compound & space group & system & functional & remark & result \\
\hline
amorphous InGaZnO4 with an amorphous SiO2 overlayer & - & Zn atom (bonded to 4 O at 1.92 to 2.21 Å; 2.6 Å from the defect's centre; 6.2 Å into the amorphous InGaZnO4 from the interface) at an O vacancy with added F (charge +1; 6.4 Å into the amorphous InGaZnO4 from the interface) in a stack & r²SCAN ΔSCF on HSE06 geometries & atoms' shifts narrowly missed their lab check; one small model of the interface & zinc 2p binding energy minus its average over the interior of the amorphous InGaZnO4 lacking the defect 0.17 eV \\
the gas-phase insertion NiCl2 + SiF2 → Ni(SiClF2)Cl & - & - & ωB97M-V//ωB97X-D3(BJ) & this method missed its lab check on activation energies; spin-contaminated & activation enthalpy ΔH‡ at 298 K for the singlet pathway from isolated reactants 32.3 kJ/mol \\
SrZrO3 (perovskite, 8 f.u. cell, 4 Hf in place of Zr) & - & P-1, one SQS, σij = 0 & GGA-PBEsol & not checked against measurements & lowest non-acoustic phonon frequency at the gamma point (40-atom cell, LO-TO splitting omitted) 67 cm⁻¹; highest zone-centre optical phonon frequency in the 40-atom cell without LO-TO splitting 794 cm⁻¹ \\
CoSn & P6/mmm & CoSn-type structure, in shear on (0001) along [-12-10], other stresses relaxed & GGA-PBEsol & not checked against measurements & engineering shear strain γ at the ideal shear strength 28 % \\
gaseous Si(tBu)Cl3 & - & name: (tert-butyl)trichlorosilane & binary-encounter-Bethe (BEB) theory on G0W0 levels//ωB97X-D3(BJ) & not checked against measurements & Maxwellian-averaged ionization rate coefficient at an electron temperature of 2 eV 3.6e-16 m³/s; Maxwellian-averaged ionization rate coefficient at an electron temperature of 3 eV 3.7e-15 m³/s; Maxwellian-averaged ionization rate coefficient at an electron temperature of 5 eV 2.9e-14 m³/s; Maxwellian-averaged ionization rate coefficient at an electron temperature of 10 eV 1.6e-13 m³/s \\
low quartz (SiO2) & - & Al–S complex (Al_{Si}–S_{O}), charge 0, spin 1/2, about C1 symmetry, nucleus: O with 1 Si at 1.59 Å and 1 Al at 1.71 Å, 2.85 Å from the atom with the most spin & HSE & - & spin-up minus spin-down p occupation in the atom's PAW sphere 0.036 electrons \\
Ta-doped Zn2SnO4 (P4122), 12.5% Ta_Sn, 1.5×10²¹ cm⁻³ & - & without spin-orbit coupling, periodic arrangement of neutral dopant atoms, undoped bulk r2SCAN cell dimensions & TASK on r²SCAN geometries & the same calculation in HSE06 missed its lab check & BM shift (undoped host, RBA, same electron density n) 1.284 eV; optical effective mass m*_opt from rigidly filling the undoped host's conduction band with as many electrons 0.487 m_0; unscreened ħω_p (undoped host, rigid bands, same electron concentration) 2.09 eV \\
gaseous ZrPhCl3 & - & name: trichloro(phenyl)zirconium & binary-encounter-Bethe (BEB) theory on G0W0 levels//ωB97X-D3(BJ) & not checked against measurements & Maxwellian-averaged ionization rate coefficient at an electron temperature of 2 eV 7.1e-16 m³/s; Maxwellian-averaged ionization rate coefficient at an electron temperature of 3 eV 6e-15 m³/s; Maxwellian-averaged ionization rate coefficient at an electron temperature of 5 eV 4e-14 m³/s; Maxwellian-averaged ionization rate coefficient at an electron temperature of 10 eV 2e-13 m³/s \\